According to r2SCAN+rVV10 and r2SCAN, ZnIn2Te2S2 in P1 (remark: signs depend on the cell's orientation) has an e31 component of the piezoelectric stress tensor of -0.03 C/m2, an e32 component of the piezoelectric stress tensor of 0.02 C/m2, an e33 component of the piezoelectric stress tensor of 0.00 C/m2, an e34 component of the piezoelectric stress tensor of -0.01 C/m2, an e35 component of the piezoelectric stress tensor of 0.07 C/m2 and an e36 component of the piezoelectric stress tensor of 0.22 C/m2.